Simulation summary

At the DFT (PBE) level, a neutral O monovacancy (3-fold site) in Hf1 O6 Pb2 Zr1 (R3m) (pure-element reservoirs, 30-atom supercell) shows a defect formation enthalpy ΔHf of 5.01 eV.